DFT results

compound & symmetry & case & functional & remark & result \\
\hline
YRhZn & - & (10-10) thin film, ≈12-Å-thick layer with the outermost Rh substituted by Pd, indices in the ordered crystal's lattice basis & optB88-vdW & doubtful & electronic density of states near the Fermi level (within about 0.2 eV) 0.498 states/eV per atom \\
Ag2HfCl6 & P-31m & isolated sheet, 3L & DFT-LDA & doubtful: the cell may not be fully relaxed & CBM depth below vacuum 4.77 eV \\
epsilon-FeSi & P213 & Ti(Fe) center, 25% Ti-doped & r2SCAN meta-GGA & - & a 4.539 angstrom; ⟨d⟩ from the doped site to its 13 NNs 2.607 angstrom; ΔV/V (per-atom volumes) 9.543 % \\
Mo3S5Se & P3m1 & neutral S-on-Se antisite, 36-atom cell & DFT-LDA & - & calculated widest band gap in the vicinity of the Fermi level 0.666 eV; calculated energy separation between the highest filled and lowest empty states 0.666 eV \\
Nb8Sn & I4/mmm & - & MACE-MPA-0 (machine-learned potential) & - & Hill-averaged shear modulus GH 35.53 GPa; VRH Young's modulus 99.56 GPa; elastic stiffness constant C11 215.8 GPa; elastic stiffness constant C12 147.3 GPa; elastic stiffness constant C13 128.9 GPa; elastic stiffness constant C33 269.3 GPa \\
β-OsP4 & P-1 & (001) surface, 11.7 Å film & TASK & - & valence band maximum below the vacuum level 5.05 eV \\
Hf2NbGe & P4/mmm & neutral Ge(Hf) center, 32-atom simulation cell, with respect to the elemental phases & DFT (PBEsol) & - & defect formation energy 0.81 eV \\
HfGe & Fm-3m & - & r2SCAN+SOC & - & electronic density of states near the Fermi level (within about 0.2 eV) 0.213 states/eV per atom; ⟨vF⟩ 4.722 10⁵ m/s \\